Calculated properties

the Ir$_3$Rh$_5$ (110) surface (P4/mmm, no. 123) (7.6 Å thin film) was studied in DFT-r2SCAN, where its D(E) averaged from about 0.2 eV below to about 0.2 eV above E$_F$ equals 1.705 states/eV per atom.
Within optPBE-vdW, an iridium atom occupying a vanadium lattice site in V$_2$AlC MAX phase (1 out of 16) is found to have a D(E) averaged from about 0.4 eV below to about 0.4 eV above E$_F$ of 0.607 states/eV per atom.
A gallium atom occupying a gold lattice site in Au$_3$Cu$_2$Zn$_3$ (P$\bar{6}$2m, no. 189) (1 out of 9) was studied in DFT-HSE06, where its D(E) averaged from about 0.4 eV below to about 0.4 eV above E$_F$ equals 0.235 states/eV per atom.
Within DFT-HSE06, a neutral vacant chlorine site in a sheet of LuHCl (24 atoms per supercell, pure elements as reference) (remark: doubtful: it includes the strain energy of another functional's geometry) is found to have an E$_f$ of 4.14 eV.
Within MACE-MPA-0 (machine-learned potential), the Ti$_5$NiGa$_4$ (101) surface (P4/mmm, no. 123) (11.0 Å thin film) is found to have a γ$_{surf}$ of 1.98 J m⁻².
the Mn$_2$AlSi (100) surface (I4/mmm, no. 139) (3.7 Å thin film) was studied in AM05, where its work function equals 4.20 eV.
A nitrogen atom occupying an oxygen lattice site (next to 2 Al and 2 Ga) in CuGa$_3$Al$_2$O$_8$ (Imm2, no. 44) (1 out of 16) was studied in DFT-r2SCAN, where its substitution energy equals 2.69 eV.
Within DFT-HSE06, the Fe$_2$Pd$_8$Sb (001) surface (C2/m, no. 12) (11.8 Å thin film) is found to have a work function of 4.36 eV.